formula, case, method, remark, ¹⁷O NMR quadrupolar coupling parameter C_Q [MHz], asymmetry parameter η of the electric field gradient tensor
amorphous InGaZnO4, "O atom (bonded to 1 Ga and 2 Zn; 3.77 Å from the defect) at an O vacancy (charge +2; the missing O was bonded to 2 In and 1 Zn; nearest metals In at 1.9 Å, In at 2.3 Å, Zn at 2.4 Å, Ga at 3.4 Å and Ga at 3.5 Å)", r²SCAN, such values missed their lab check; a learned potential made the glass; includes a lasting rearrangement of the glass, 4.74, 0.06